Computed values

Compound, Space group, System, Functional, Surface energy [J/m2]
CdAlAsSe, R3m, "(11-20) surface, 4.1 Å film", DFT (r2SCAN), 0.5